Computed values

- MgHg2Zn5S8 (P3m1), Sb substituting for Zn (site 4 of 5), 1 in 15: DFT-PBEsol ΔE_sub 2.90 eV